First-principles data

| Crystal | Space group | System | Functional | Remark | Result |
|---|---|---|---|---|---|
| gallium zinc oxide (amorphous, 5 Ga per 1 Zn) | - | O atom (bonded to 2 Ga and 1 Zn; 2.50 Å from the defect) at interstitial H (charge -1; as H on metal; nearest metals Ga at 1.5 Å, Ga at 1.8 Å, Ga at 3.0 Å, Ga at 3.1 Å and Ga at 3.2 Å) | HSE06 on r2SCAN geometries | such values missed their lab check; a learned potential made the glass; usually not the lowest form at this charge | electric quadrupole coupling constant C_Q of the O-17 nucleus 3.56 MHz |
| gaseous YCl | - | name: yttrium monochloride | ωB97M-V without VV10//ωB97X-D3(BJ) | - | dipole moment 2.75 D |
| IGZO | P2/m, No. 10 | F_i–H_i, Ga and Zn ordered in rows, charge +1, spin 1/2, about C1 symmetry, nucleus: O with 2 Ga at 1.81 to 2.07 Å and 1 Zn at 2.02 Å, 2.25 Å from the atom with the most spin | r2SCAN on HSE06 geometries | a lower, rearranged state exists; in a test radical the isotropic part was over 25% off the all-electron value | ¹⁷O A_iso -57.1 MHz; electron–nuclear dipolar coupling constant T for ¹⁷O (A∥ = A_iso + 2T) -59.0 MHz |
| the reaction cyclo[CCH(O)CHCHCH]* → cyclo[CCCH(O)CHCH]* + H* on Ru(10-15) | - | - | rev-vdW-DF2 | this method missed its lab check | reaction barrier measured from the adsorbed reactant 0.54 eV |
| p(2×1)-O/Mo(110) (0.5 ML, threefold hollow) | - | Si atom (bonded to 2 C and 2 N, and to O of the surface) of intact adsorbed SiMe2(NMe2)2, adsorption density 0.89 nm⁻² | r2SCAN ΔSCF on r2SCAN+rVV10 geometries | its lab check passed, but had no case like this | Si 2p3/2 BE (vs. EF, one-point calibration to experiment) 101.32 eV |
| junction of face-centered cubic copper (111) with LaSi2(100) in the ThSi2 structure | - | layers listed bottom to top, 22:2 commensurate supercell, up to 2.5% strain, close-packed directions misaligned by 12° between successive crystals | RPBE | the same calculation in r2SCAN missed its lab check; an idealized interface | work of adhesion of LaSi2 on Cu 1.45 J/m^2 |
| near-interface N vacancy in SiO2/Si3N4 | - | d = 4.6 Å from interface 1 into a-Si3N4, local coordination 3 × Si | HISS | one site in one model; the same calculation in HSE06 missed its lab check | effective correlation energy U_eff at charge state -1 0.85 eV |
| W (110), bare | - | MoCl5 adsorbed on a full inhibitor layer of butylphosphonic acid (bound by BuPO3H2 → PC4H10O3* + ½ H2; 5.4 per nm²), less one molecule per cell,, surface cell area 1.48 nm² | rev-vdW-DF2//r2SCAN+rVV10 | not checked against measurements; the adsorbed precursor is ionized, so this holds only at about one per cell; the reference layer relaxed to a lower form | molecular ΔE_ads (negative for binding) -2.11 eV |
| initially unpassivated palladium (110) surface with chlorine adsorbed to an areal density of 4.7 atoms/nm² | - | 0.86 nm² supercell | r2SCAN+rVV10 | its electronic state is in doubt; r2SCAN+rVV10's magnetism here may be an artefact | pre-modification mean Bader charge of surface Pd that becomes bonded to 1 added Cl -0.02 e; final-state mean Bader charge of surface palladium bonded to 1 added Cl 0.17 e; initial mean bond distance to back-bonded Pd neighbors, intact bonds, for surface Pd that takes up 1 added Cl 2.707 Å; mean Pd–Pd back-bond length after modification, intact back bonds of surface Pd bonded to 1 added Cl 2.748 Å |
| dissociation of adsorbed SiBrCl2 into adsorbed SiCl2 and adsorbed Br on the Si-terminated (021) surface of C49-TiSi2 (indexed with a < c < b) | - | - | r2SCAN+rVV10//rev-vdW-DF2 | the same calculation in rev-vdW-DF2 missed its lab check | reaction barrier measured from the adsorbed reactant 0.50 eV |
| hydroxylated monoclinic ZrO2(-111) facet bearing 4.5 bridging OH groups per square nanometer | - | reaction O-H* + HfCp(OMe)3 → O-Hf(C5H5)(OMe)2* + MeOH (HfCp(OMe)3 = (cyclopentadienyl)trimethoxohafnium), surface cell area 1.33 nm², p = 10 Pa | transition-state theory on rev-vdW-DF2//r2SCAN+rVV10 | this method missed its lab check on sticking probabilities; a lower path may exist; includes a rearrangement of the surface; with estimated vibrations | log10 of the net rate per site in s⁻¹ at 150 °C, ignoring competing reactions 0.3; log10 of the net rate per site in s⁻¹ at 250 °C, ignoring competing reactions 2.4; log10 of the net rate per site in s⁻¹ at 350 °C, ignoring competing reactions 3.7; log10 of the net rate per site in s⁻¹ at 450 °C, ignoring competing reactions 4.0 |
| an isolated pair of neutral Hf and Ta atoms | - | lowest electronic state found, head-on collision, by centre-of-mass energy | scalar-relativistic LDA | not checked against measurements | distance of closest approach at 300 eV 0.966 Å; distance of closest approach at 1000 eV 0.748 Å; distance of closest approach at 3000 eV 0.572 Å |
| α-cristobalite SiO2(101) with 4.9 single silanols per nm² | - | N atom (in C6H17HfN2O; bonded to 2 C and Hf; one of 2 alike) of the adsorbed product of the step O-Hf(NEtMe)3* + H2O → O-Hf(NEtMe)2(OH)* + HNEtMe (earlier: Hf(NEtMe)4 binds at O-H and loses NEtMe as HNEtMe), coverage 0.61 per nm² | r2SCAN on r2SCAN+rVV10 geometries | the product may have lower forms | ground-state q_Bader(N) -1.28 e; QTAIM charge of N in the presence of the core hole, including the hole's charge -1.20 e; increase in the adsorbate's Bader electron population with the core hole (an overestimate of the charge transfer) 0.11; range of initial-state N 1s core-level shifts among like atoms (max − min) 0.22 eV |
| reaction IrO(Cp)* → Ir(Cp)* + O* on Ir(211) | - | - | optB88-vdW//rev-vdW-DF2 | this method puts whole depositions too far uphill | energy change of the surface reaction, each species adsorbed on its own -0.91 eV |
| Gd,Ti-codoped m-ZrO2 (P21/c), 6.25% Gd and 3.12% Ti per cation site, compensating V_O on 1.56% of O sites | - | relaxed lattice parameters and positions (zero stress), one Zr29Gd2TiO63 SQS, no configurational averaging | DFT-LDA | - | one third of the trace of the static dielectric tensor at fixed strain 19.6; lowest principal static dielectric constant at constant strain 16.6; intermediate principal value of the clamped static dielectric tensor 20.1; largest principal static relative permittivity ε^S 22.0 |
| gaseous Co(OH)⁻ | - | quartet, anion of: hydroxocobalt | PBE0-D3(BJ)//ωB97X-D3(BJ) | the doublet is spin-contaminated, so the true gap may differ much | electronic spin-state splitting E_doublet − E_quartet 0.61 eV |
| gas-phase dissociative electron attachment e⁻ + iPrOH → (CH3)2COH⁻ + H | - | parent molecule: isopropanol | CCSD(T)//ωB97X-D3(BJ) | not checked against measurements | Eth (thermochemical, 0 K) 3.98 eV |
| wz-ZnO with Sn and compensating vacancies on 4.17% and 4.17% of the cation lattice sites, respectively | - | relaxed lattice parameters and positions (zero stress), one Zn44Sn2O48 SQS, no configurational averaging | DFT (PBEsol) | not checked against measurements; the gap is narrow, which makes responses unsure | longitudinal wave velocity along the c axis at constant electric displacement 5.75 km/s |
| amorphous Si3N4 with 4.3 NH2 and 4.3 NH per nm² | - | reaction WCl5 → WCl5* (in which the surface's Si-N bond parts), 1.16 nm² cell | r2SCAN+rVV10 | not checked against measurements; its edge-sharing tetrahedra may be unusually reactive; one patch of a glass that a learned potential made; the slab has a lower form | ΔE, separated reactants → adsorbed products -1.63 eV |
| bare RuAl(110) | - | O atom (bonded to C) of intact adsorbed Co(CO)3(NO), coverage 1.00 per nm² | RPBE ΔSCF on r2SCAN+rVV10 geometries | its lab check passed, but had no case like this; at best metastable, as a reacted form is lower; a charge-transfer final state, so the main line may lie higher | O 1s BE (vs. EF, one-point calibration to experiment) 532.41 eV |
| gaseous ZrCp(NH2)3 | - | name: triamido(cyclopentadienyl)zirconium | ωB97M-V//ωB97X-D3(BJ) | not checked against measurements | IE_v 8.58 eV; adiabatic ionization energy (AIE) 7.82 eV |
| HZO | Pc, No. 7 | C_O–F_O, polar orthorhombic phase, Hf and Zr in alternate (001) planes, charge +1, on the O site with 2 Zr at 2.04 to 2.16 Å and 1 Hf at 2.13 Å and the O site with 2 Hf at 2.04 to 2.13 Å and 1 Zr at 2.17 Å, atom: C with 1 O at 1.60 Å, 2 Zr at 2.15 to 2.17 Å and 2 Hf at 2.28 to 2.77 Å, part of the defect | PBEsol ΔSCF on r2SCAN geometries | such values missed their lab check | C 1s core-level binding energy shift relative to substitutional C on the O site in charge state -2 2.59 eV |
| amorphous InGaZnO_x (In/Ga/Zn molar ratio 5/1/6) | - | nearest metal to an H on metal at interstitial H (charge -1) | r2SCAN ΔSCF | not checked against measurements; a learned potential made the glass; some sites include a lasting rearrangement of the glass; most sites probably have a lower form | In 3d ΔBE spread (1σ over the 6 selected sites that are In) 0.25 eV; Zn 2p ΔBE spread (1σ over the 9 selected sites that are Zn) 0.12 eV |
| silver | Fm-3m, No. 225 | step edge parallel to [001] between (110) terraces, non-reconstructed (650) vicinal slab, 1 ML step height, 15.8 Å terrace width | RPBE on rescaled PBEsol geometries | the same calculation in r2SCAN+rVV10 missed its lab check; not converged with the slab's thickness or the k-mesh | E_step per period along the step 38 meV; step formation energy β per unit length 9.0 meV/Å |
| WOCl4 on a Si(100)-(2×1) slab whose dimer atoms each carry one Cl | - | non-dissociative adsorption, θ = 0.85 nm⁻² | RPBE-D3//r2SCAN+rVV10 | not checked against measurements | energy of adsorption, negative when adsorption is favorable -0.37 eV |
| MnP-type nickel monosilicide | Pnma, No. 62 | B_Si–Vac_Si, in the lowest-energy configuration along its migration path | DFT (PBEsol) | a rival form or path lies close; not checked against measurements | Ω_rel -10.0 Å³ |
| amorphous InGaZnO_x (In/Ga/Zn molar ratio 1/3/2) | - | Ga atom (bonded to 5 O; to 4 O without the defect; 2.45 Å from the defect) at interstitial H (charge -1; as a hydroxyl; nearest metals Zn at 2.3 Å, Ga at 2.4 Å, Ga at 2.4 Å, In at 2.8 Å and In at 3.2 Å) | LAK on r2SCAN geometries | such values missed their lab check; a learned potential made the glass; metals trap two of the electrons, and in HSE06 such forms are almost never as stable as charge +1; includes a lasting rearrangement of the glass; the sign means little, as η is near 1 | quadrupole interaction constant C_Q of the ⁷¹Ga nucleus -15.8 MHz |
| gallium zinc oxide (amorphous, 1 Ga per 1 Zn) | - | Ga atom (neighbours O at 1.83, 1.85, 1.85 and 1.86 Å; nearest metal Zn at 3.05 Å; 4.88 Å from the defect) at an O vacancy (charge +1; the missing O was bonded to 3 Ga; nearest metals Ga at 1.8 Å, Ga at 2.0 Å, Ga at 2.1 Å, Zn at 3.3 Å and Zn at 3.6 Å) | r2SCAN meta-GGA | a learned potential made the glass; this form is never the stable one in HSE06 | local s spin magnetization inside the PAW sphere 0.003 electrons; p-projected spin density integrated over the atomic PAW sphere 0.003 electrons; local d spin magnetization in the PAW sphere 0.002 electrons |
| bare monoclinic HfO2(001) | - | ordered monolayer of the alcohol C8H18O (R-OH → RO* + H*, R = octyl, H* on a surface anion), 2.53 molecules per nm², 2 per cell | r2SCAN+rVV10 on rev-vdW-DF2 geometries | this kind of calculation missed its lab check; such changes were mostly too negative | coating-induced work function change Δφ from the vacuum level shift under flat-band conditions -1.02 eV |
| 4H-silicon carbide | - | W_i defect, total spin moment of 1 μB in the +1 charge state and 0 μB in the 0 charge state | HSE06 hybrid DFT | such values missed their lab check | Franck–Condon relaxation energy in charge state +1 after a vertical transition from charge state 0 0.43 eV; dimensionless Huang–Rhys coupling constant S for the defect relaxing in charge state +1 from its charge 0 geometry 10; 1D effective phonon energy ħΩ, charge +1, +1/0 CCD 37 meV; Franck–Condon relaxation energy in charge state 0 after a vertical transition from charge state +1 0.41 eV; dimensionless Huang–Rhys coupling constant S for the defect relaxing in charge state 0 from its charge +1 geometry 8.4; 1D effective phonon energy ħΩ, charge 0, +1/0 CCD 41 meV |
| dissociation step *SiF3N(CH3)2 → *N(CH3)2 + *SiF3 on the (100) facet of CoSi terminated by both Co and Si | - | - | rev-vdW-DF2 | the saddle is mainly another motion than the bond's breaking | N-Si bond length in the transition state (breaking bond) 1.90 Å; imaginary frequency of the transition state (magnitude, rigid slab) 49 1/cm; net charge on the adsorbate at the saddle point (Bader partitioning) -0.42 e; zero-point vibrational energy correction to the forward reaction barrier -0.05 eV |
| [1-100] symmetric tilt grain boundary with (22-41) boundary plane in hcp Re | - | - | r2SCAN meta-GGA | not checked against measurements; a lower structure may exist; the work of separation may be too high; may not be converged | separation energy 5.35 J/m^2 |